formula; method; remark; length of the newly formed Co–N bond in the first product [Å]; Mayer's bond order for the new cobalt-nitrogen bond in the first-listed product; Co Hirshfeld charge (first product) [e]
gas-phase ligand exchange via proton transfer Co(CH2CHCH2)(CO)3 + HN(CH3)2 → Co(N(CH3)2)(CO)3 + CH3CHCH2; ωB97X-D3(BJ); a ground state's spin is unsure; 1.85; 0.86; 0.07